Simulation summary

HSE06 run on 4H-silicon carbide (space group P6_3mc), complex of vanadium at the silicon position and boron at the silicon position, 4H polytype, charge -1, spin 1/2, on the hexagonal site of Si and the quasi-cubic site of Si, about C1 symmetry, nucleus: Si with 4 C at 1.85 to 1.89 Å, 3.11 Å from the atom with the most spin finished: net spin on the atom (in its Voronoi cell) = 0.010 electrons, net s spin on the atom (in its PAW sphere) = 0.004 electrons, net p spin on the atom (in its PAW sphere) = 0.005 electrons
r2SCAN on HSE06 geometries run on baddeleyite-type hafnium oxide, complex of copper at an interstitial site and lanthanum at the hafnium position, charge -1, spin 1/2, about C1 symmetry, nucleus: La with 7 O at 2.24 to 2.46 Å, part of the defect, 3.05 Å from the atom with the most spin (remark: this charge is never the stable one) finished: net spin on the atom (in its Voronoi cell) = 0.000 electrons